Calculated properties

Task: estimate the TPSS result for ScGa₂AlO₆ [R3, No. 146].
Answer: mixing energy relative to Ga₃AlO₆ and Sc₃AlO₆ in the R3 structure 14.44 meV/atom

Q: What does PBE+rVV10L give for Sc₂GaAlO₆ [R3, No. 146] (remark: doubtful: it includes the strain energy of another functional's geometry)?
A: The mixing energy relative to Ga₃AlO₆ and Sc₃AlO₆ in the R3 structure is 9.306 meV/atom.